Computed values

PBEsol on HSE06 geometries predicts that Na replacing Mg next to N replacing O in magnesia (MgO) (spin-1/2 center with net charge -1 and nearly C4v symmetry) has a net spin on all the Mg atoms of 0.04 electrons, a net spin on all the N atoms of 0.75 electrons, a net spin on all the Na atoms of 0.03 electrons and a net spin on all the O atoms of 0.18 electrons.